Hf2GaN (space group P6_3/mmc, #194); PET-OMat-S (machine-learned potential); lowest optical phonon at the zone centre (negative if imaginary) 54.72 cm⁻¹
Fr3LaF6 (space group I4/m, #87); r2SCAN; lowest optical phonon at the zone centre (negative if imaginary) -41.27 cm⁻¹; mean electronic relative permittivity 2.264; long-wavelength refractive index (mean over directions) 1.505; birefringence (extraordinary less ordinary index) 0.015
tetragonal zircon BiVO4 (space group I41/amd); HSE06; lowest optical phonon at the zone centre (negative if imaginary) 56.68 cm⁻¹
Sb4AlNAs4 (space group I-4, #82), [110] axis strained uniaxially by +1%; r2SCAN; lowest optical phonon at the zone centre (negative if imaginary) 57.88 cm⁻¹
SrNi2Cu3 (space group P6/mmm); PBEsol; lowest optical phonon at the zone centre (negative if imaginary) 98.15 cm⁻¹
AlSc2Ga2N5 (space group R-3m, #166); PBEsol; lowest optical phonon at the zone centre (negative if imaginary) 97.01 cm⁻¹; mean electronic relative permittivity 8.869; lattice thermal conductivity across the c axis at 300 K 9.133 W/(m K); long-wavelength refractive index (mean over directions) 2.978
MgZrAuZn (space group F-43m, #216), at the lattice parameters of MgZrAuAg; HSE06; lowest optical phonon at the zone centre (negative if imaginary) 92.50 cm⁻¹
Ga6N2PAs3 (space group P3m1); MACE-MPA-0 (machine-learned potential); lowest optical phonon at the zone centre (negative if imaginary) 39.07 cm⁻¹
Hg5S4Te (space group I-4m2); PBEsol; lowest optical phonon at the zone centre (negative if imaginary) 12.66 cm⁻¹
Cu4As (space group I4/m, #87); SOGGA11; lowest optical phonon at the zone centre (negative if imaginary) 106.7 cm⁻¹
MoSiGe (space group P3212), -0.75% biaxial strain in the (0001) plane; PET-MAD-S 1.6 (machine-learned potential); lowest optical phonon at the zone centre (negative if imaginary) 162.3 cm⁻¹
LaPd2Al (space group P6_3/mmc, #194); SevenNet-l3i5 (machine-learned potential); lowest optical phonon at the zone centre (negative if imaginary) 47.67 cm⁻¹